Within transition-state theory on optB88-vdW//r2SCAN+rVV10 (no better than guessing on published processes), the initial uptake of MoO2Cl2 after the inhibitor bis(dimethylamino)dimethylsilane (100 Pa; a layer with a one-molecule gap in each cell wherever it stays) on clean Mo(110) vs. AlN(0001) with 75% of the top-layer Al atoms capped by NH2 and the other 25% by NH3 (precursor at 10 Pa) (remark: r2SCAN+rVV10 missed its lab check on sticking probabilities; first steps on ideal surfaces, not a film's selectivity; the limits are for a further step that takes 1 s or no time; this approach missed its lab check on selectivity; uptake on AlN is rough; uptake on Mo(110) is rough) is found to have a lower bound on log10(r_uptake on Mo(110) / r_uptake on AlN) at 250 °C of 3.0, a lower bound on log10(r_uptake on Mo(110) / r_uptake on AlN) at 400 °C of 3.7, a lower bound on log10(r_uptake on Mo(110) / r_uptake on AlN) at 550 °C of 4.0, an upper bound for the uptake rate on Mo(110) relative to that on AlN, as log10, at 250 °C of 6.0, an upper bound for the uptake rate on Mo(110) relative to that on AlN, as log10, at 400 °C of 5.9 and an upper bound for the uptake rate on Mo(110) relative to that on AlN, as log10, at 550 °C of 5.9.